Calculated properties

an m-HfO2 (100) slab in vacuum (P21/c, 12 cation layers) (zero adsorbate coverage) was studied in r2SCAN+rVV10 (remark: not checked against measurements; the k-mesh can miss a band edge), where its mean electron affinity χ of the two faces, referenced to the bulk conduction band minimum equals 3.36 eV.